DFT results

Q: What does r2SCAN+rVV10 give for CuPt2F12 (P-1) (remark: The free layer's work function lies outside the usual range, so it may be wrong)?
A: The M_tot (monolayer) is 3 μB per formula unit, the layer height h from lowest to highest nucleus is 6.98 Å, the interlayer spacing in the crystal is 7.85 Å and the shortest interatomic distance between layers is 2.75 Å.